bare tungsten(110), reaction C4H11O3Si* + H2 → Si(nBu)(OH)3 + H* at a full inhibitor layer of butyltrihydroxysilane (bound by Si(nBu)(OH)3 → SiC4H11O3* + ½ H2; 5.4 per nm²), 1.48 nm² of surface per supercell | rev-vdW-DF2//r2SCAN+rVV10 (remark: r2SCAN+rVV10 missed its lab check on layers' densities and losses) | reaction energy from the separated reactants to the adsorbed products 1.12 eV | net reaction energy with reactants and products at infinite separation 2.17 eV | overall reaction energy, separated reactants to separated products (annealed surface) 1.72 eV | E_des of the gaseous product 1.06 eV
bare cobalt(0001), trichloro(cyclopentadienyl)hafnium adsorbed, 0.84 nm² of surface per supercell | optB88-vdW//r2SCAN+rVV10 (remark: not checked against measurements) | energy of molecular adsorption, with negative values meaning bound -1.71 eV
amorphous Al2O3 with 7.2 OH nm⁻² after the reaction O-H* + MoOF4 → O-MoOF3* + HF, reaction MoOF3* + H2 → MoHOF2* + HF, 1.11 nm² of surface per supercell | rev-vdW-DF2//r2SCAN+rVV10 (remark: not checked against measurements; a lower path may exist; one patch of a glass that a learned potential made; the slab has a lower form) | activation energy from the adsorbed state 1.33 eV | apparent barrier (transition state vs. separated reactants) 1.25 eV
bare molybdenum(110), reaction Mo(CO)6 → Mo(CO)6* (between the inhibitors) at a full inhibitor layer of C6H6 (bound by C6H6 → C6H5* + ½ H2; 2.6 per nm²), 1.54 nm² slab cell, gas phase at 10 Pa | transition-state theory on rev-vdW-DF2//r2SCAN+rVV10 (remark: not checked against measurements; from a constrained structure, not a true saddle; the inhibitors move aside, over an unknown barrier; the top is only an upper limit; the top may be a constrained point on the way into the layer; with estimated vibrations) | log10 of the net rate per site in s⁻¹ at 150 °C, for this reaction in the absence of competing ones -7.3 | log10 of the net rate per site in s⁻¹ at 250 °C, for this reaction in the absence of competing ones -6.5 | log10 of the net rate per site in s⁻¹ at 350 °C, for this reaction in the absence of competing ones -6.0
amorphous HfO2 with 6.7 OH per nm², reaction O-H* + Hf(OiPr)4 → O-Hf(OiPr)3* + iPrOH (Hf(OiPr)4 = tetraisopropoxohafnium) at a full inhibitor layer of bis(dimethylamino)dimethylsilane (bound by SiMe2(NMe2)2 + H* → SiC4H12N* + C2H7N; 1.7 per nm²), 1.19 nm² cell | r2SCAN+rVV10 (remark: a surface atom is drawn up, over an unknown barrier; one patch of a glass that a learned potential made) | shorter active H-O distance in the transition state 1.22 Å | TS H···O distance, longer reacting contact 1.22 Å | shorter active Hf-O distance in the transition state 2.10 Å | TS Hf···O distance, longer reacting contact 2.18 Å
(0001) face of ruthenium with atomic oxygen adsorbed in one of every four hcp hollows (2×2 periodicity), reaction Ru(EtCp)2 → C14H17Ru* + H* (by C-H scission, on the surface's metal atoms; Ru(EtCp)2 = bis(ethylcyclopentadienyl)ruthenium) at a full inhibitor layer of butanethiol (bound by BuSH → C4H9S* + ½ H2; 5.7 per nm²), less one molecule per cell,, 1.76 nm² slab cell, gas phase at 10 Pa | transition-state theory on optB88-vdW//r2SCAN+rVV10 (remark: not checked against measurements; an unconfirmed saddle; assumes that the H is carried off; the reference layer relaxed to a lower form; with estimated vibrations) | log10 of the net rate per site in s⁻¹ at 150 °C, for this reaction in the absence of competing ones -13.0 | log10 of the net rate per site in s⁻¹ at 250 °C, for this reaction in the absence of competing ones -10.7 | log10 of the net rate per site in s⁻¹ at 350 °C, for this reaction in the absence of competing ones -9.0
Si0.5Ge0.5(100)(2×1) at 1 ML H coverage (one H on each dimer atom), reaction Ge-H* + SiCl4 → Ge-Cl* + SiHCl3, 1.22 nm² slab cell, gas phase at 10 Pa | transition-state theory on ωB97M-V//r2SCAN+rVV10 (remark: r2SCAN+rVV10 missed its lab check on sticking probabilities; one random arrangement of the alloy) | log10 of the net rate per site in s⁻¹ at 150 °C, for this reaction in the absence of competing ones -15.9 | log10 of the net rate per site in s⁻¹ at 250 °C, for this reaction in the absence of competing ones -12.8 | log10 of the net rate per site in s⁻¹ at 350 °C, for this reaction in the absence of competing ones -10.6 | log10 of the net rate per site in s⁻¹ at 450 °C, for this reaction in the absence of competing ones -9.0
OH-terminated wz-CoO(0001), 5.7 bridge-bonded OH per nm², a model for cobalt's native oxide, MoCl5 adsorbed on a full inhibitor layer of butylphosphonic acid (bound by BuPO3H2 → PC4H10O3* + H*; 2.8 per nm²), 1.40 nm² slab cell, gas phase at 10 Pa | transition-state theory on HSE06-D3(BJ)//r2SCAN+rVV10 (remark: not checked against measurements; with estimated vibrations) | base-10 logarithm of the equilibrium fractional coverage of the intact adsorbate at 400 °C, without reactions -3.2
bare copper(111), reaction Ta(NMe2)5 → Ta(NMe2)4* + NMe2* (Ta(NMe2)5 = pentakis(dimethylamido)tantalum) at a full inhibitor layer of aniline (bound by aniline → C6H6N* + ½ H2; 5.4 per nm²), 1.48 nm² of surface per supercell | optB88-vdW//r2SCAN+rVV10 (remark: not checked against measurements; a product has no bond to the surface, and might desorb; a surface atom is drawn up, over an unknown barrier) | reaction energy from the separated reactants to the adsorbed products 1.28 eV
methylated amorphous SiO2 with 2.8 Si-CH3/nm² and 1.4 OH/nm² (model of SiOCH), tris(dimethylamino)silane adsorbed on a full inhibitor layer of (dimethylamino)trimethylsilane (bound by SiMe3(NMe2) + H* → SiC3H9* + C2H7N; 0.7 per nm²), 1.45 nm² of surface per supercell | transition-state theory on HSE06-D3(BJ)//r2SCAN+rVV10 (remark: not checked against measurements; one patch of a glass that a learned potential made; the slab may have a lower form; with estimated vibrations) | Arrhenius Ea for molecular desorption at 250 °C 0.73 eV | base-10 logarithm of the rate constant for desorption of the intact molecule in s⁻¹ at 150 °C 9.6 | base-10 logarithm of the rate constant for desorption of the intact molecule in s⁻¹ at 250 °C 11.3 | base-10 logarithm of the rate constant for desorption of the intact molecule in s⁻¹ at 350 °C 12.4
clean TiN(100) surface, reaction Hf(MeCp)2Me2 → C14H19Hf* + H* (by C-H scission, with the H going to the surface's N; Hf(MeCp)2Me2 = dimethylbis(methylcyclopentadienyl)hafnium), 1.78 nm² slab cell, gas phase at 10 Pa | transition-state theory on r2SCAN+rVV10 (remark: this method missed its lab check on sticking probabilities; with estimated vibrations) | log10(A / s⁻¹) for the reaction from the adsorbed state at 250 °C 12.3 | log10 of the rate constant from the adsorbed state in s⁻¹ at 250 °C 2.1
OH-terminated hexagonal La2O3(0001) at a coverage of 10.0 OH nm⁻², reaction [C4H9S]* + HfCl4 → Cl* + [C4H9S]HfCl3 at a full inhibitor layer of butanethiol (bound by BuSH + OH* → C4H9S* + H2O; 5.8 per nm²), less one molecule per cell,, 1.20 nm² slab cell, gas phase at 10 Pa | transition-state theory on optB88-vdW//r2SCAN+rVV10 (remark: not checked against measurements; from a constrained structure, not a true saddle; other bonds change too; the slab has a lower form; the surface has many forms, and lower ones may exist; the true top may be higher; with estimated vibrations) | log10 of the rate constant from the adsorbed state in s⁻¹ at 250 °C 1.4